Calculated properties

Formula & Space group & System & Functional & Remark & Calculated band-gap energy [eV] & measured \\
\hline
RbAgO₂(100) slab & C2/c & 13.1 Å film & HISS & - & 3.1 & - \\
V₂O₃ (vanadium sesquioxide) & C2/m & (100)-oriented surface, 14.9 Å film & HSEsol & - & 0.0 & bulk V2O3 (phase not stated): band gap = 0.6 eV (approximate, insulating phase below about 150 K) \\
CsAgRuBr6 & P312 & - & DFT-PBEsol & doubtful: the gap is so narrow that the bands may be crossed or inverted & 0.0 & - \\
LaAuSn & P6₃mc & - & hybrid DFT (HSE06) & - & 0.0 & - \\
HfZr₂Cu(110) slab & P4/mmm & 8.9 Å film & hybrid DFT (HSE06) & - & 0.0 & - \\
ScZr₂In₃(100) slab & Cmmm & 13.2 Å film & DFT-PBEsol & - & 0.0 & - \\
W2ReS5Se & Cm & sheet, 1 layer & r2SCAN+D3(BJ) & - & 0.0 & - \\
TiZnGa & P-6m2 & - & r2SCAN+SOC & - & 0.0 & - \\